Calculated properties

A surface W atom (bonded to 10 W, and to O and C of the adsorbate; 0.1 Å above the adsorbate-free surface's top heavy atom; one of 4 alike) beside reacted W(CO)6 (split into C5O5W (on W) and CO (on W)) on bare (110)-oriented tungsten surface (surface coverage 0.88 nm⁻²) was studied in PBEsol ΔSCF on r²SCAN+rVV10 geometries (remark: its lab check passed, but had no case like this; other products may be lower), where its core-level W 4f7/2 binding energy (from the Fermi level, calibrated to one measured line) equals 31.36 eV and its core-level W 4f7/2 binding-energy shift (relative to the substrate's own line) equals -0.03 eV.